Computed values

| Crystal | Space group | Method | Remark | Result |
|---|---|---|---|---|
| ruthenium niobium oxide (RuNbO4) | Cmmm | MACE-MPA-0 (machine-learned potential) | - | Voigt–Reuss–Hill shear modulus 58.83 GPa; polycrystalline Young's modulus (Hill) 160.9 GPa |
| HfWO4 | I-4m2 | CHGNet 0.3.0 (machine-learned potential) | doubtful: it relaxed to a cell whose proportions differ from the given one's by over 8% | Voigt–Reuss–Hill shear modulus 30.77 GPa; polycrystalline Young's modulus (Hill) 85.86 GPa; elastic modulus C11 230.5 GPa; elastic modulus C12 114.2 GPa; elastic modulus C13 102.5 GPa; elastic modulus C33 158.9 GPa |